{"formula": "M'-type lutetium orthotantalate", "xc": "r²SCAN", "wavenumber of the highest vibrational mode at the Brillouin zone center with TO–LO splitting [cm^-1]": 829}